| Crystal | Space group | Method | Result |
|---|---|---|---|
| CaP2Sr2 | #72 | r2SCAN+rVV10 shifted to the HSE06 gap | refractive index at 589 nm (along a) 3.04; refractive index at 589 nm (along b) 3.05; refractive index at 589 nm (along c) 3.14 |
| ordered Hf0.5Ti0.5N | #123 | r2SCAN | volume 10.7 Å³/atom |
| FePt3Ti | #15 | r2SCAN | resistivity times mean free path along worst axis 22.5 ×10⁻¹⁶ Ω m²; spin polarisation of current -9 % |
| BLaNi4 | #191 | r2SCAN | mean Bader basin volume (La) 18.8 Å³; mean Bader basin volume (Ni) 12.6 Å³; mean Bader basin volume (B) 7.9 Å³ |
| CsNdTa2O7 | P4/mmm | r2SCAN | shear modulus 49.3 GPa; Young's modulus 124 GPa; Poisson ratio 0.26; density 7.27 g/cm³; hydrostatic bulk modulus 78.7 GPa; universal anisotropy index 2.4 |
| InIrNSr2 | #123 | r2SCAN | permittivity at 633 nm (ε1) -13; permittivity at 633 nm (ε2) 8.4 |
| HO9Sr2V3 | #11 | r2SCAN+U | net magnetic moment 0.00 μB/atom |
| CsS8Tl2U3 | #8 | r2SCAN+rVV10 | other spins edge below the valence band top 1.03 eV; other spins edge above the conduction band bottom 1.00 eV |
| NiMnVS4 | Imma | r2SCAN | mean Bader basin volume (Ni) 12.6 Å³; mean Bader basin volume (Mn) 9.7 Å³; mean Bader basin volume (V) 9.3 Å³; mean Bader basin volume (S) 21.5 Å³ |
| C10H8CdN2O4S | P-421m | r2SCAN+rVV10 | electron density of states mass 8.7 m_e; effective density of conduction states at 300 K 6.4e+20 per cm³; distance to the next conduction band 0.00 eV; hole mass 2.0 m_e; hole density of states mass 4.3 m_e; effective density of valence states at 300 K 2.2e+20 per cm³ |
| CeSbOS2 | P21/m | r2SCAN+rVV10 | field gradient Vzz (Sb) -23.1 ×10²¹ V/m²; field gradient's asymmetry (Sb) 0.37; quadrupole coupling size (Sb) 303 MHz; highest NQR line (Sb) 88.7 MHz; field gradient Vzz (O) 0.55 ×10²¹ V/m²; field gradient's asymmetry (O) 0.57 |
| Co2Fe | #164 | r2SCAN | magnetisation 2.30 T; spin polarisation at Fermi level -68 % |